Calculated properties

We ran PBEsol ΔSCF on r2SCAN+rVV10 geometries on a surface Ga atom (bonded to H and 3 O; 1.9 Å below the adsorbate-free surface's top heavy atom) beside reacted trisilylamine (split into H8NSi3 (on O and Zn) and H (on Ga)) on pristine surface of amorphous InGaZnO4 (0.86 nm⁻² coverage) (remark: its lab check passed, but had no case like this; one small patch, and a learned potential made the glass; its calibration, in a metal, may not carry over; other products may be lower) and found that its core-level Ga 2p3/2 binding energy (from the vacuum level of the adsorbate-free surface, calibrated to one measured line) is 1122.76 eV.